WC gives Fe<sub>3</sub>GaSn<sub>2</sub> [P6/mmm] (remark: not the ground state; doubtful: the k-mesh, or the interpolation on it, may be too coarse) a magnetocrystalline anisotropy energy E<sub>MCA</sub> (positive favors an easy axis) of 0.122 meV atom⁻¹ and a K<sub>u</sub> of 1.197 MJ/m³.

rVV10 gives MnPt<sub>2</sub>Al [Cmmm] (+2% biaxial strain parallel to (010)) (remark: not the ground state; doubtful) a magnetocrystalline anisotropy energy E<sub>MCA</sub> (positive favors an easy axis) of -0.345 meV atom⁻¹ and a K<sub>u</sub> of -3.627 MJ/m³.

SOGGA gives FePt<sub>2</sub>Zn [P4/mmm] (+1.2% biaxial strain parallel to (001)) (remark: doubtful) a magnetocrystalline anisotropy energy E<sub>MCA</sub> (positive favors an easy axis) of -0.020 meV atom⁻¹ and a K<sub>u</sub> of -0.235 MJ/m³.

GGA-PBEsol predicts that Co<sub>2</sub>AuCuN [P4/mmm] (remark: not the ground state; doubtful) has a magnetocrystalline anisotropy energy E<sub>MCA</sub> (positive favors an easy axis) of 0.037 meV atom⁻¹ and a K<sub>u</sub> of 0.546 MJ/m³.

GGA-PBEsol predicts that MnRu3Al2 [P4/mmm] (remark: not the ground state; doubtful) has a magnetocrystalline anisotropy energy E<sub>MCA</sub> (positive favors an easy axis) of 0.000 meV atom⁻¹ and a K<sub>u</sub> of 0.005 MJ/m³.

GGA-PBEsol gives CoAu<sub>7</sub> [I4/mmm] (remark: not the ground state; doubtful) a magnetocrystalline anisotropy energy E<sub>MCA</sub> (positive favors an easy axis) of -0.022 meV atom⁻¹.

WC gives ScMnPt<sub>2</sub> [P4/mmm] (remark: doubtful) a magnetocrystalline anisotropy energy E<sub>MCA</sub> (positive favors an easy axis) of 0.380 meV atom⁻¹ and a K<sub>u</sub> of 3.936 MJ/m³.

GGA-PBEsol gives MnFeHfSn2 [I-4m2] (remark: doubtful) a magnetocrystalline anisotropy energy E<sub>MCA</sub> (positive favors an easy axis) of -0.259 meV atom⁻¹ and a K<sub>u</sub> of -2.285 MJ/m³.